Computed values

* Sn3ZrSe8 (P-3m1, trigonal): SOGGA conduction-band effective mass 0.44 mₑ